According to GGA-PBE, Al3P2As [P3m1] has a calculated energy band gap of 1.36 eV.

At the rev-vdW-DF2 level, SiSbBr [P3m1] (lattice fixed to that of SiSbI) (remark: doubtful) shows an electronic DOS in a window of about ±0.2 eV centered on the Fermi energy of 0.277 states/eV per atom.

According to MACE-MPA-0+D3(BJ) (machine-learned potential), HfSSe [P-3m1] (P-3m1 configuration, 38% heteroatomic pairs) has a formation enthalpy of -1.55 eV atom⁻¹.

According to GGA-PBE, TiAl2PbO6 [I-42m] has a formation enthalpy of -2.32 eV atom⁻¹.

According to GGA-PBE, B4SbP3 [P-43m] (remark: doubtful) has an average electron effective mass of 0.30 mₑ.

At the r²SCAN level, tetragonal ZrO2 shows a static k value of 55.4. Experiment gives it a static permittivity of 26 (tetragonal, ceramic, 298 K, at 100 kHz).

At the GGA-PBE level, In3ScN4 [P3m1] shows a formation enthalpy of -0.51 eV atom⁻¹.

According to PET-OMAD-S (machine-learned potential), ZnN2H4S [P2_1] has a B0 of 29 GPa.

At the PBE0@PBE level, an ultrathin sheet of PtSnSe4 shows a calculated minimum direct band gap of 2.504 eV.

According to LAK, CoFe7 [Im-3m] has a volume per atom of 12.4 Å³/atom.

According to PW91, BaPI [Cc] has a volume per atom of 36.9 Å³/atom.

At the PET-OMat-S (machine-learned potential) level, VTa3B4 [Pm] shows a volume per atom of 10.9 Å³/atom.